At the MACE-MPA-0 (machine-learned potential) level, WSi2 (Fm-3m) shows an energy relative to the MoSi2 type structure of 875.1 meV/atom.